Simulation summary

Q: What does a collision-limit estimate on r²SCAN-D4//PBE0-D3(BJ) give for the gas-phase reaction ZnCl(OPh) → ZnCl + OPh (remark: not checked against measurements)?
A: The common logarithm of an upper bound on the high-pressure-limit rate constant in s⁻¹ at 200 °C is -11.4, the common logarithm of an upper bound on the high-pressure-limit rate constant in s⁻¹ at 300 °C is -6.2 and the common logarithm of an upper bound on the high-pressure-limit rate constant in s⁻¹ at 400 °C is -2.5.

Q: What does a collision-limit estimate on ωB97M(2)//PBE0-D3(BJ) give for the gas-phase reaction SbMe2(hmds) → SbMe2 + hmds (hmds: bis(trimethylsilyl)amido) (remark: not checked against measurements)?
A: The common logarithm of an upper bound on the high-pressure-limit rate constant in s⁻¹ at 200 °C is -11.7, the common logarithm of an upper bound on the high-pressure-limit rate constant in s⁻¹ at 300 °C is -6.1 and the common logarithm of an upper bound on the high-pressure-limit rate constant in s⁻¹ at 400 °C is -2.1.

Task: estimate the a collision-limit estimate on PBE0-D3(BJ) result for the gas-phase reaction InMe2(OSiH3) → InMe(OSiH3) + Me (remark: not checked against measurements).
Answer: common logarithm of an upper bound on the high-pressure-limit rate constant in s⁻¹ at 200 °C -9.8, common logarithm of an upper bound on the high-pressure-limit rate constant in s⁻¹ at 300 °C -4.9 and common logarithm of an upper bound on the high-pressure-limit rate constant in s⁻¹ at 400 °C -1.5

Q: What does a collision-limit estimate on r²SCAN-D4//PBE0-D3(BJ) give for the gas-phase reaction Cu(iPr-amd) → Cu + iPr-amd (iPr-amd: N,N'-diisopropylacetamidinato) (remark: not checked against measurements)?
A: The common logarithm of an upper bound on the high-pressure-limit rate constant in s⁻¹ at 200 °C is -11.9, the common logarithm of an upper bound on the high-pressure-limit rate constant in s⁻¹ at 300 °C is -6.9 and the common logarithm of an upper bound on the high-pressure-limit rate constant in s⁻¹ at 400 °C is -3.3.

Q: What does a collision-limit estimate on ωB97M(2)//PBE0-D3(BJ) give for the gas-phase reaction NbF4(hmds) → NbF4 + hmds (hmds: bis(trimethylsilyl)amido) (remark: not checked against measurements)?
A: The common logarithm of an upper bound on the high-pressure-limit rate constant in s⁻¹ at 200 °C is -21.5, the common logarithm of an upper bound on the high-pressure-limit rate constant in s⁻¹ at 300 °C is -14.0 and the common logarithm of an upper bound on the high-pressure-limit rate constant in s⁻¹ at 400 °C is -8.8.

Q: What does a collision-limit estimate on r²SCAN-D4//PBE0-D3(BJ) give for the gas-phase reaction FeCpMe(CO)2 → FeMe(CO)2 + Cp (remark: not checked against measurements; a ground state's spin is unsure)?
A: The common logarithm of an upper bound on the high-pressure-limit rate constant in s⁻¹ at 200 °C is -20.3, the common logarithm of an upper bound on the high-pressure-limit rate constant in s⁻¹ at 300 °C is -12.8 and the common logarithm of an upper bound on the high-pressure-limit rate constant in s⁻¹ at 400 °C is -7.5.

Task: estimate the a collision-limit estimate on ωB97M-V//PBE0-D3(BJ) result for the gas-phase reaction Ru(Me-amd)3 → Ru(Me-amd)2 + Me-amd (Me-amd: N,N'-dimethylacetamidinato) (remark: not checked against measurements).
Answer: common logarithm of an upper bound on the high-pressure-limit rate constant in s⁻¹ at 200 °C -8.4, common logarithm of an upper bound on the high-pressure-limit rate constant in s⁻¹ at 300 °C -3.2 and common logarithm of an upper bound on the high-pressure-limit rate constant in s⁻¹ at 400 °C 0.4

Task: estimate the a collision-limit estimate on PBE0-D3(BJ) result for the gas-phase reaction AlCl2(NH2) → AlCl2 + NH2 (remark: not checked against measurements).
Answer: common logarithm of an upper bound on the high-pressure-limit rate constant in s⁻¹ at 200 °C -28.9, common logarithm of an upper bound on the high-pressure-limit rate constant in s⁻¹ at 300 °C -20.7 and common logarithm of an upper bound on the high-pressure-limit rate constant in s⁻¹ at 400 °C -14.9